[HSE06] silicon (Si), Ta interstitial (Ta_{i}), charge 0, spin 1/2, about C3v symmetry, nucleus: Si with 4 Si at 2.35 to 2.48 Å and 1 Ta at 2.73 Å, 2.73 Å from the atom with the most spin, mean of 3 alike (remark: sensitive to the k-mesh; the isotropic part lacks core polarization): isotropic ²⁹Si hyperfine parameter A_iso = -7.90 MHz, anisotropic ²⁹Si hyperfine constant b (A∥ = a + 2b) = -9.42 MHz